| Compound | Symmetry | System | Theory | Remark | Result |
|---|---|---|---|---|---|
| Ni₃Sb | I4/mmm, tetragonal | - | vdW-DF-cx | - | mean density of states in a window of roughly ±0.2 eV centred on E_F 0.762 states/eV per atom; mean carrier speed at the Fermi energy 3.895 10⁵ m/s |
| Al₂ZnZr | P4/mmm, tetragonal | at the lattice parameters of ZrAuAl₂ | LDA (VWN) | - | mean density of states in a window of roughly ±0.2 eV centred on E_F 0.260 states/eV per atom |
| Fe₂CdSiP | I4mm, tetragonal | - | r²SCAN+rVV10 | doubtful: the average over energy may be far from the value at the Fermi level itself, and can even change the other way | mean density of states in a window of roughly ±0.2 eV centred on E_F 0.783 states/eV per atom |
| AuSi | Pnma | on the lattice of AuAl | DFT-HSE06 | - | mean density of states in a window of roughly ±0.2 eV centred on E_F 0.333 states/eV per atom |
| MoWSi₃C₅ | R3m, rhombohedral | - | DFT-r2SCAN | - | mean density of states in a window of roughly ±0.2 eV centred on E_F 0.305 states/eV per atom |
| cubic FeBaO₃ | Pm3̄m, cubic | (111)-plane biaxial strain: +2.4%, cell clamped out of plane | DFT (LDA) | - | mean density of states in a window of roughly ±0.2 eV centred on E_F 0.250 states/eV per atom; spin polarisation of the electronic states near the Fermi level -27.04 %; largest single-site spin moment (m_max) 2.720 μB; strain energy per atom 16.86 meV atom⁻¹; average in-plane normal stress (+ tensile, − compressive) 9.758 GPa |
| ZnAg₂Sr | R3̄m, rhombohedral | - | DFT-PBEsol | - | mean density of states in a window of roughly ±0.2 eV centred on E_F 0.420 states/eV per atom; mean carrier speed at the Fermi energy 8.106 10⁵ m/s; Voigt–Reuss–Hill shear modulus 20.94 GPa; Young's modulus E in the Hill approximation 54.60 GPa; single-crystal elastic constant C11 100.4 GPa; single-crystal elastic constant C12 45.86 GPa |
| Al₃AuRh₂Zr₃ | P6̄2m, hexagonal | - | SCAN | doubtful: the average over energy may be far from the value at the Fermi level itself, and can even change the other way | mean density of states in a window of roughly ±0.2 eV centred on E_F 0.392 states/eV per atom |
| RuTi3CN | Amm2 | - | vdW-DF | - | mean density of states in a window of roughly ±0.2 eV centred on E_F 0.821 states/eV per atom |
| AlW₆Si | Pm3̄, cubic | - | DFT-r2SCAN | - | mean density of states in a window of roughly ±0.2 eV centred on E_F 0.422 states/eV per atom |
| In₃Ru₂Ta₃ | P6̄2m, hexagonal | - | SCAN+rVV10 | - | mean density of states in a window of roughly ±0.2 eV centred on E_F 0.387 states/eV per atom |
| Cu₂VMoGe₄ | P4mm, tetragonal | - | DFT-HSE06 | - | mean density of states in a window of roughly ±0.2 eV centred on E_F 0.267 states/eV per atom |
| Ir₂CaBaGe₆ | Amm2, orthorhombic | - | optPBE-vdW | - | mean density of states in a window of roughly ±0.2 eV centred on E_F 0.404 states/eV per atom |
| In₃Ca | Pm3̄m, cubic | - | DFT-HSE06 | - | mean density of states in a window of roughly ±0.2 eV centred on E_F 0.393 states/eV per atom; mean carrier speed at the Fermi energy 9.615 10⁵ m/s |
| HfVCN | I4₁md, tetragonal | - | DFT-r2SCAN | - | mean density of states in a window of roughly ±0.2 eV centred on E_F 0.522 states/eV per atom |
| GaCo₃Sc₂ | R3̄m, rhombohedral | at 2.5 GPa | DFT-r2SCAN | - | mean density of states in a window of roughly ±0.2 eV centred on E_F 1.112 states/eV per atom |
| GaIn₄Sb₃As₂ | R3m, rhombohedral | - | DFT-HSE06 | - | mean density of states in a window of roughly ±0.2 eV centred on E_F 0.020 states/eV per atom |
| Ni3C | R-3c | - | HSEsol | - | mean density of states in a window of roughly ±0.2 eV centred on E_F 0.361 states/eV per atom |
| CaMg₃ | Fm3̄m, cubic | at the lattice parameters of Mg₃La | DFT-r2SCAN | - | mean density of states in a window of roughly ±0.2 eV centred on E_F 0.534 states/eV per atom; mean carrier speed at the Fermi energy 6.811 10⁵ m/s; Drude plasma energy ħω_p averaged over directions 5.018 eV; product of resistivity and electron mean free path, averaged over directions 15.19 10⁻¹⁶ Ω m² |
| CdNiYSi₂ | I4̄m2, tetragonal | at the lattice parameters of YNiZnSi₂ | optB86b-vdW | - | mean density of states in a window of roughly ±0.2 eV centred on E_F 0.226 states/eV per atom |
| MoNb₃CN₂ | Imm2, orthorhombic | - | MS-B86bl | - | mean density of states in a window of roughly ±0.2 eV centred on E_F 0.371 states/eV per atom |
| Al₇La₂Mg | P4̄m2, tetragonal | - | DFT-r2SCAN | - | mean density of states in a window of roughly ±0.2 eV centred on E_F 0.508 states/eV per atom |
| AlGa₃N₂P₂ | P3m1, trigonal | under uniaxial strain of +1.5% in the [112̄0] direction | DFT (LDA) | - | mean density of states in a window of roughly ±0.2 eV centred on E_F 0.085 states/eV per atom |
| BaAu | P63/mmc | - | TM | - | mean density of states in a window of roughly ±0.2 eV centred on E_F 0.660 states/eV per atom; mean carrier speed at the Fermi energy 4.521 10⁵ m/s |
| Zn₂PdNiAs₂ | P4̄m2, tetragonal | under uniaxial strain of -1.5% in the [100] direction | DFT-PBEsol | - | mean density of states in a window of roughly ±0.2 eV centred on E_F 0.344 states/eV per atom; strain energy per atom 0.335 meV atom⁻¹; uniaxial stress (+ tensile, − compressive) -0.785 GPa |
| AlAg₆Mg | P4/mmm, tetragonal | - | DFT-PBEsol | - | mean density of states in a window of roughly ±0.2 eV centred on E_F 0.275 states/eV per atom |
| CaZnCuGe2 | I-4m2 | - | DFT (LDA) | - | mean density of states in a window of roughly ±0.2 eV centred on E_F 0.191 states/eV per atom |
| BaCuInSn2 | Imm2 | - | DFT-HSE06 | - | mean density of states in a window of roughly ±0.2 eV centred on E_F 0.236 states/eV per atom |
| Hf3P4 | R-3m | - | DFT-PBEsol | doubtful | mean density of states in a window of roughly ±0.2 eV centred on E_F 0.454 states/eV per atom |
| AgGeSb | P63mc | - | DFT-PBEsol | doubtful | mean density of states in a window of roughly ±0.2 eV centred on E_F 0.472 states/eV per atom |
| CuAsSe | P3̄m1, trigonal | - | OFR2 | - | mean density of states in a window of roughly ±0.2 eV centred on E_F 0.298 states/eV per atom |
| CuSrSi | P6̄m2, hexagonal | - | DFT-HSE06 | - | mean density of states in a window of roughly ±0.2 eV centred on E_F 0.465 states/eV per atom; mean carrier speed at the Fermi energy 6.125 10⁵ m/s |